Simulation summary

crystal; symmetry; case; theory; remark; result
amorphous Ni60Nb40 with one added Ta atom; -; relaxed from the largest voids, mean over sites; r2SCAN; "not checked against measurements; a learned potential made the glass"; "E_sol vs. bulk Ta 0.63 eV; solution energy at the transition state of the lowest-barrier hop (bulk Ta reference) 2.26 eV"
polar orthorhombic (Pca21) Hf0.5Zr0.5O2; -; (011) film at +1% biaxial strain, one quasi-random Hf16Zr16O64 cell, uniform polarization reversal with oxygen crossing the cation planes, through Pbcm; r2SCAN+rVV10; -; "cell volume per cation at the saddle point 32.96 Å3; calculated bandgap energy (at the transition state) 4.7 eV"
SiH3N(CH3)2 adsorbed on Si-terminated MnP-type RhSi(011) (axes b < a < c) precovered with 3.8 N(CH3)2 per nm²; -; 1.58 nm² cell; RPBE//rev-vdW-DF2; "the same calculation in rev-vdW-DF2 missed its lab check on clean surfaces; an adsorbed state may be short-lived; it may split as it lands; it binds differently on the clean surface"; change in adsorbate binding energy from the clean surface (positive = weakened, negative = strengthened) 1.22 eV
rutile (titanium dioxide); -; Ir at the Ti position, charge 0, spin 1/2, about C2h symmetry, nucleus: O with 2 Ti at 1.91 to 1.95 Å and 1 Ir at 2.02 Å, 2.02 Å from the atom with the most spin, mean of 2 alike; r2SCAN on HSE06 geometries; -; "¹⁷O NQCC -4.97 MHz; integrated spin magnetization in the atom's Voronoi volume 0.005 electrons"
B2(a) → 2 B(a), CoSi(100), Co/Si termination; -; -; harmonic transition-state theory on r2SCAN+rVV10//rev-vdW-DF2; "the same calculation in rev-vdW-DF2 missed its lab check on barriers; the surface itself rearranges; the saddle has no imaginary mode on a rigid slab; the slab's lower magnetic state isn't used"; "log10(k1/s⁻¹), forward step, T = 200 °C -5.8; log10(k1/s⁻¹), forward step, T = 300 °C -2.5; log10(k1/s⁻¹), forward step, T = 400 °C -0.1"
IGZO; P2/m, monoclinic; N at the O position neighboring N at the O position, Ga and Zn ordered in rows, charge -1, spin 1/2, on the O site with 2 Ga and 2 Zn at a mean 2.03 Å and the O site with 2 Ga and 2 Zn at a mean 2.03 Å, about C1 symmetry, nucleus: In with 6 O at 2.15 to 2.22 Å, 3.23 Å from the atom with the most spin; r2SCAN on HSE06 geometries; -; "quadrupolar coupling constant CQ of ¹¹⁵In 145 MHz; integrated spin magnetization in the atom's Voronoi volume -0.002 electrons"
polar orthorhombic hafnia; Pca2_1, orthorhombic; O self-interstitial neighboring the O self-interstitial, charge +1, spin 1/2, about C1 symmetry, nucleus: O with 1 O at 1.43 Å and 3 Hf at 2.08 to 2.73 Å, part of the defect, 3.19 Å from the atom with the most spin; HSE06; "this charge is never the stable one; the electron may be partly the host's own"; "isotropic ¹⁷O hyperfine constant A_iso -4.10 MHz; anisotropic part b of the ¹⁷O hyperfine interaction (A∥ = a_iso + 2b) -5.55 MHz; ¹⁷O NQCC -17.3 MHz; η_EFG 0.21; integrated spin magnetization in the atom's Voronoi volume 0.028 electrons; s contribution to the site's PAW-sphere spin magnetisation 0.001 electrons"
amorphous In-Zn mixed oxide with a molar In-to-Zn ratio of 1:5; -; O atom (bonded to 1 In and 3 Zn at 1.97 to 2.13 Å) (the lower in coupling of 2 such), defect-free, quenched sample 6; r2SCAN; "such values missed their lab check; a learned potential made the glass"; "C_Q (e²qQ/h) of ¹⁷O 2.08 MHz; quadrupolar asymmetry 0.63"
vanadium nitride; Fm-3m, cubic; in tension along [111], other stresses relaxed; r2SCAN; in r2SCAN the structure is unstable, or nearly so, even before it's strained; "lateral strain ε_lat normal to the plane containing the load axis and [1-10] at 15% longitudinal tensile strain -4.6 %; lateral strain ε_lat normal to the plane containing the load axis and [1-10] at 17.5% longitudinal tensile strain -5.2 %; lateral strain ε_lat normal to the plane containing the load axis and [1-10] at 20% longitudinal tensile strain -5.7 %; lateral strain ε_lat normal to the plane containing the load axis and [1-10] at 22.5% longitudinal tensile strain -6.1 %; lateral strain ε_lat normal to the plane containing the load axis and [1-10] at 25% longitudinal tensile strain -6.6 %; lateral strain ε_lat normal to the plane containing the load axis and [1-10] at 27.5% longitudinal tensile strain -7.0 %"
amorphous SiO2 bearing 2.1 trimethylsiloxy groups and 2.1 OH groups per nm²; -; etch step (*O)3Si(OSi(CH3)3) + HCl(g) → (*O)3SiCl + Si(CH3)3(OH)(g) (HCl replacing OSi(CH3)3), at the Si that starts bonded to O at 1.59, O at 1.61, O at 1.65 and O at 1.65 Å, whose 1.59 Å bond breaks, 1.45 nm² cell; HSE06-D3(BJ)//r2SCAN+rVV10 with a ωB97M-V cluster correction; "r2SCAN+rVV10 missed its lab check on barriers; a higher saddle may lie on the way; one patch of a glass that a learned potential made; one site of one small amorphous model; the saddle covers only a later part of the step"; "energy barrier from the adsorbed reactants to the transition state 1.43 eV; TS energy relative to isolated reactants 1.04 eV"
a-In–Ga–Zn–O with cation ratio In:Ga:Zn = 4:1:1; -; "Ga atom (neighbours O at 1.82, 1.85, 1.88 and 1.90 Å; nearest metal Zn at 2.90 Å; 2.59 Å from the defect) at interstitial H (charge +1; as a hydroxyl; nearest metals Ga at 2.6 Å, In at 2.6 Å, In at 2.8 Å, In at 3.0 Å and In at 3.3 Å)"; LAK on r2SCAN geometries; "such values missed their lab check; a learned potential made the glass; the structure isn't a minimum in HSE06; includes a lasting rearrangement of the glass"; "⁷¹Ga NMR quadrupolar coupling parameter C_Q 20.6 MHz; quadrupolar asymmetry 0.39"
Ge(111), with one H on each top Ge atom; -; ordered monolayer of the alkene C14H28 (Ge-H* + R-CH=CH2 → Ge-CH2CH2R*, R = dodecyl); BEEF-vdW on rev-vdW-DF2 geometries; this kind of calculation missed its lab check; most favorable packing density by energy per molecule (3.61 or 4.81) 3.61 molecules/nm²
AlCl* on Al-terminated Ni2Al3(10-11); -; -; rev-vdW-DF2; this method missed its lab check; "chemisorption or physisorption energy (negative if bound) -2.21 eV; ΔEf (vs. Al(s), HCl(g), H2(g)) -1.83 eV"
hexagonal lanthana; P-3m1, trigonal; Ti at the La position, charge -1, atom: O with 3 La at 2.26 to 2.36 Å, 3.3 Å from the defect; r2SCAN; the ground state's spin is unsure; "ground-state q_Bader(O) -1.34 e; shift in the QTAIM atomic charge of O from its value in the defect-free crystal 0.02 e"
OH-terminated α-Al2O3(0001) with 15.3 bridging OH nm⁻²; -; band of the symmetric Al-C stretch of CH3 bonded to Al (3 modes per cell) at the reacting site after the step O-SiMe3* + Al2Me6 → O-Al2Me5* + SiMe4 (earlier: SiMe3(NMe2) binds at O-H and loses NMe2 as HNMe2), 1.4 nm² cell; r2SCAN+rVV10; "the product may have lower forms; less sure, as it couples to atoms that were held"; assigned motion's contribution to the vibrational band 44 %
gaseous IrH2Cl2; -; name: dichlorodihydridoiridium; binary-encounter-Bethe (BEB) theory on G0W0 levels//ωB97X-D3(BJ); not checked against measurements; "Maxwell-averaged electron ionisation rate coefficient ⟨σv⟩ at Te = 2 eV 3.7e-16 m³/s; Maxwell-averaged electron ionisation rate coefficient ⟨σv⟩ at Te = 3 eV 3.1e-15 m³/s; Maxwell-averaged electron ionisation rate coefficient ⟨σv⟩ at Te = 5 eV 2e-14 m³/s; Maxwell-averaged electron ionisation rate coefficient ⟨σv⟩ at Te = 10 eV 1e-13 m³/s"
tetragonal (P42/nmc) HfO2 with Y on 12.5% of the cation sites, Ge on 6.25% of the cation sites and compensating vacancies on 3.12% of the O sites; -; stress-free, one quasi-random Hf26Y4Ge2O62 cell; HSE06; "the same calculation in r2SCAN+rVV10 missed its lab check; the tetragonal cell is distorted, and is tetragonal only on average"; "mean static k value at fixed strain 29.9; smallest eigenvalue of the static εr tensor at zero strain change 25.0; ε2^S (static, ε1^S ≤ ε2^S ≤ ε3^S, principal values) 31.9; greatest principal value of the static relative permittivity tensor at zero strain change 32.7"
SiH2I2 adsorbed at 9.7 CO nm⁻² precoverage on the Si-terminated tetragonal MoSi2(112) surface; -; 1.24 nm² cell; rev-vdW-DF2; "the surface itself rearranges; the layer rearranges into a lower form than its reference; an adsorbed state may be short-lived; the layer has a lower arrangement that the search missed; may include a further rebuilding of the surface"; "d(I_ads–Si_surf), shortest 2.89 Å; longest intra-adsorbate I-Si bond length 2.52 Å; intra-adsorbate Si–H bond length 1.48 Å"
rutile germania; -; Mo at the Ge position, net spin 2 μB at charge 0 and 3 μB at charge -1; r2SCAN; "one charge would lose its carrier to a band; from an extrapolated curve; such barriers missed their lab check, and real ones can be far lower"; "ΔEb for e⁻ capture (Marcus), initial charge state 0 0.47 eV; Marcus barrier for valence-band hole capture by the -1 charge state 1.70 eV"
bare W(110); -; "N atom (bonded to 2 C and Zr, and to W of the surface; one of 2 alike) of intact adsorbed ZrCp(NMe2)3, coverage 0.88 per nm²"; r2SCAN+rVV10; partly dissociated, with a bond stretched by over 18%; "d_N-C 1.47 Å; d_N-Zr 2.22 Å; N–W bond length to the surface 2.23 Å; height relative to the topmost heavy atom of the surface before adsorption 2.3 Å"
tin disulfide; P-3m1, trigonal; 1T polytype, in shear on (0001) along [2-1-10], other stresses relaxed; r2SCAN+rVV10; the indices depend on the axes' setting, which may be turned 180° about c from the usual one; "change in volume when sheared to 1.4% strain 0.0 %; change in volume when sheared to 3.5% strain 0.2 %; change in volume when sheared to 5.2% strain 0.5 %; change in volume when sheared to 6.1% strain 0.7 %; change in volume when sheared to 7% strain 0.9 %; change in volume when sheared to 7.8% strain 1.1 %"
the reaction CH3CH2OH* + F* → CH3CH2O* + HF* on Pt(111); -; -; optB88-vdW//rev-vdW-DF2; "the same calculation in rev-vdW-DF2 missed its lab check; a lower minimum lies just before the saddle; the top lies below the separated reactants or products"; activation barrier with respect to the separately adsorbed reactants -0.17 eV
a-In–Ga–Zn–O with cation ratio In:Ga:Zn = 3:1:1; -; hydroxyl's O at an O vacancy holding two H (charge +2); LAK ΔSCF on r2SCAN geometries; "a learned potential made the glass; without the cell's charged background, about 0.2 eV higher per unit of positive charge; some sites include a lasting rearrangement of the glass"; "average O 1s chemical shift from the mean oxygen binding energy in the defect-free film (8 sites) 1.60 eV; lowest O 1s core-level shift among 8 sites, relative to the mean O 1s binding energy of the defect-free film 0.67 eV; ΔBE(O 1s) relative to the O mean in the defect-free film (max of 8 sites) 2.15 eV"
titanium monosilicide; Pnma, orthorhombic; Ag in solid solution, rich limits set by the pure elements or spontaneous vacancies, ignoring other compounds; PBEsol on r2SCAN geometries; the same calculation in r2SCAN missed its lab check; "equilibrium activation energy for diffusion by the Ti vacancy mechanism, relative to its most stable site (Ti-rich limit) 8.84 eV; equilibrium activation energy for diffusion by the Ti vacancy mechanism, relative to its most stable site (Si-rich limit) 4.63 eV"